Calculated properties

With RPBE ΔSCF on r2SCAN+rVV10 geometries, we obtain for an N atom (bonded to N, and to 3 Mo of the surface) of intact adsorbed N2O on uncovered (110) face of molybdenum (adsorbate coverage of 0.89 per nm²) (remark: not checked against measurements; at best metastable, as a reacted form is lower) a core-level N 1s binding-energy shift (relative to N bonded to N in gaseous N2O, after adding the adsorbate-free surface's work function) of -5.90 eV. Calculations on the (001) surface of CuAl2 [I4/mcm] (outer planes as cut: Cu2/Al4/Cu2/Al4 at depths of 0.0/1.2/2.4/3.7 Å, axes: 6.0 × 6.0 × 4.9 Å) with rev-vdW-DF2 (remark: not checked against measurements) yield a work function of 4.54 eV. Calculations on Al replacing Hf (Al_Hf) in triclinic HfZrO4 [P-1] (alloy with ordered site occupancies) with HSE06 (remark: not checked against measurements) yield a highest stable charge of 1 e and a lowest stable charge of -1 e. With r²SCAN, we obtain for Al_Ni-V_Ni pair in cubic NiAl [Pm-3m] (remark: not checked against measurements) a migration volume of 3.1 Å³, a Vineyard attempt frequency of 8.8 THz and a magnitude of the saddle's imaginary frequency of 2.3 THz.